Tb2SnS5 (Pbam) / r²SCAN+rVV10 / compression modulus: 89 GPa
HgBiSb (P3m1) / r²SCAN+rVV10 / compression modulus: 29 GPa
TiFe15P64 (C2) / r2SCAN / compression modulus: 142 GPa
Ti2TaAlC2 (P63/mmc) / r2SCAN / compression modulus: 181 GPa